Calculated properties

| compound | symmetry | case | functional | remark | highest optical phonon frequency at Γ [cm-1] |
|---|---|---|---|---|---|
| MoNi2 | C2/c, No. 15 | - | MACE-MPA-0 (machine-learned potential) | without LO-TO splitting | 223 |
| Mg2Zn2SnPbO8 | C2/m, No. 12 | - | SevenNet-l3i5 (machine-learned potential) | without LO-TO splitting | 581 |
| MoRh2Al | P4/mmm, No. 123 | - | PET-OMAD-S (machine-learned potential) | without LO-TO splitting | 341 |
| Ti2PdAg | Fm-3m, No. 225 | lattice fixed to that of Sc2PdAg | PBEsol | without LO-TO splitting | 151 |